First-principles data

| Compound | Symmetry | experiment | Theory | Result |
|---|---|---|---|---|
| FeScO2Cl2 | #25 | - | HSE | theoretical minimum vertical gap between the valence and conduction bands 3.43 eV |
| YbMn2 | #40 | - | r²SCAN | density of states at the Fermi energy including spin-orbit interaction 1.67 per eV per atom |
| ZrNb(PO4)3 | #161 | - | r²SCAN | ab-plane hole mass 5.9 mₑ; hole effective mass along the c axis 5.3 mₑ |
| CsMoO2(NO3)3 | #5 | - | r²SCAN | K_0 12 GPa |
| Ag2Te | #19 | - | r²SCAN | imaginary part of the interband dielectric function at 0.5 eV 4.2; imaginary part of the interband dielectric function at 0.75 eV 3.9; imaginary part of the interband dielectric function at 1 eV 3.7; imaginary part of the interband dielectric function at 1.25 eV 4.0; imaginary part of the interband dielectric function at 1.5 eV 5.5; imaginary part of the interband dielectric function at 2 eV 18 |
| Ca2InSbAs | #11 | - | HSE | theoretical E_g (with SOC) 0.00 eV |
| RbFeInCl6 | #5 | - | r²SCAN+U+rVV10 | effective density of states in the valence band at room temperature 8.3e+20 per cm³; splitting between the top valence band and the next same-spin band 1.34 eV; energy offset to the valence-band maximum of the other spin channel 0.79 eV |
| alpha-Mg3Bi2 | #164 | formation enthalpy = -36.5 kcal/mol | r²SCAN+rVV10 | heat of formation -0.31 eV atom⁻¹ |